Calculated properties

In-Ga-O in the amorphous phase (In:Ga at. ratio 1:1), Ga atom (bonded to 4 O; to 5 O without the defect; 3.98 Å from the defect) at an O vacancy with one H 3.0 Å away (charge +1; as H on metal; the missing O was bonded to 2 In and 2 Ga; the metals nearest to the vacant site are In at 2.2 Å, Ga at 2.4 Å, Ga at 2.4 Å, In at 2.8 Å and Ga at 3.4 Å) / HSE06 on r2SCAN geometries (remark: such values missed their lab check; a learned potential made the glass) / ⁷¹Ga NMR quadrupolar coupling parameter C_Q -24.7 MHz
amorphous phase of In-Ga-Zn-O with 3:1:1 cation stoichiometry, Ga atom (with a share of the trapped electrons; neighbours O at 1.84, 1.87 and 1.87 Å; nearest metal In at 2.60 Å; 3.5 Å from the defect) at an O vacancy holding one H (charge -1; as H on metal; the missing O was bonded to 4 In; nearest metals In at 2.2 Å, In at 2.3 Å, In at 2.5 Å, In at 2.6 Å and Ga at 3.5 Å) / HSE06 on r2SCAN geometries (remark: such values missed their lab check; a learned potential made the glass; it may ionize in a larger cell; metals trap two of the electrons, and in HSE06 such forms are almost never as stable as charge +1; the sign means little, as η is near 1) / ⁷¹Ga NMR quadrupolar coupling parameter C_Q -18.0 MHz / quadrupolar asymmetry parameter ηQ 0.96
the reaction Al(iPr-amd)Cl* → AlCl* + iPr-amd* on Al/Cu-terminated η2-CuAl(001) (axes b < c < a), iPr-amd: N,N'-diisopropylacetamidinate / r2SCAN+rVV10//rev-vdW-DF2 (remark: this method puts whole depositions too far uphill) / reaction energy relative to isolated adsorbed species, without coadsorbate interactions 0.59 eV
surface decomposition of CH₂NH₂* to CHNH₂* + H* on the Al termination of NiAl(100) / RPBE//rev-vdW-DF2 / Ea from the adsorbed reactant 1.49 eV
aluminum phosphide (AlP) [#216], cleavage on the (100) plane, interlayer spacing 1.37 Å at the cut, Al termination on one face and P on the other / DFT-r2SCAN (remark: not checked against measurements) / maximum traction under rigid separation 35.0 GPa / critical opening δc at peak cohesive stress 0.76 angstrom
amorphous phase of In-Ga-Zn-O with 2:1:2 cation stoichiometry, In atom (with a share of the trapped electrons; neighbours O at 2.16, 2.22 and 2.25 Å; H at 2.29 Å; nearest metal Zn at 2.95 Å; 1.82 Å from the defect) at an O vacancy holding one H (charge -1; as H on metal; the missing O was bonded to 3 In and 1 Zn; nearest metals In at 1.8 Å, In at 2.2 Å, Zn at 2.2 Å, In at 2.3 Å and Zn at 3.7 Å) / r2SCAN ΔSCF (remark: not checked against measurements; a learned potential made the glass; it may ionize in a larger cell; metals trap two of the electrons, and in HSE06 such forms are almost never as stable as charge +1; without the cell's charged background, about 0.2 eV higher per unit of positive charge) / XPS chemical shift ΔEb of the In 3d level relative to its mean in the defect-free film -0.58 eV
rhombohedral LAO, Zn incorporated on the Al sublattice, minimum-energy configuration at every charge state / DFT-HSE06 (remark: rough, as the host's stress is far from linear; it may have changed its form; not checked against measurements) / E_form(ε_biax = -2%) − E_form(ε_biax = 0), (001) plane, q = -1, EF = EV 320 meV
beta-gallium(III) oxide [#12], P incorporated on the O sublattice, at the O site with 4 Ga neighbors (average distance 2.01 Å), spin moment 1 μB in the +4 charge state and 0 μB in the +3 charge state / DD-r2SCAN (remark: it has rearranged away from the named sites; one charge is never the lowest (negative U); the same atoms are lower as another defect; an unsure charge correction; the host also self-traps holes; such values missed their lab check) / vertical emission energy for radiative hole capture at charge state +3 0.91 eV / vertical excitation energy from the VBM to the defect level, initial charge state +4 4.28 eV